DFT results

| compound | system | method | remark | q_B(reacting O, TS) from Bader charge analysis [e] | q_B(reacting H, TS) from Bader charge analysis [e] | q_B(reacting Ru, TS) from Bader charge analysis [e] | q_B(reacting C, TS) from Bader charge analysis [e] |
|---|---|---|---|---|---|---|---|
| a-SiO2 (4.1 OH/nm²) | reaction O-H* + RuCpEt(CO)2 → O-RuEt(CO)2* + CpH (RuCpEt(CO)2 = dicarbonyl(cyclopentadienyl)(ethyl)ruthenium) at a full inhibitor layer of (dimethylamino)trimethylsilane (bound by SiMe3(NMe2) + H* → SiC3H9* + C2H7N; 2.8 per nm²), less one molecule per cell,, 1.45 nm² cell | r²SCAN+rVV10 | one patch of a glass that a learned potential made; the slab has a lower form | -1.44 | 0.41 | 0.95 | -0.18 |